crystal & system & method & remark & result \\
\hline
α-cristobalite SiO2(101) with 4.9 single silanols per nm² & reaction O-Hf(C5H5)(NMe2)2* + H → O-Hf(C5H5)(NMe2)* + HNMe2 (ligand's removal by a hydrogen atom; following O-H* + HfCp(NMe2)3 → O-Hf(C5H5)(NMe2)2* + HNMe2; the grafted Hf is bonded to one O of the surface), 1.63 nm² cell & RPBE//r²SCAN+rVV10 & not checked against measurements; the surface has already gained unpaired spins & E$_{a}$ from the adsorbed state 0.16 eV \\
Si(100)-(2×1), with one F on each dimer atom & etch step F(g) → F (on its neighbour Si), with the surface's Si-Si parted (the first reaction of F• near the Si-Si back bond of (*Si)2SiF2; once the site has reacted with 1 F2), 1.18 nm² cell & r²SCAN+rVV10 & this method missed its lab check on barriers; another bond may react more easily; no saddle was found; semilocal DFT tends to lower or remove radicals' barriers & transition-state energy relative to the initial state of the path 0.00 eV \\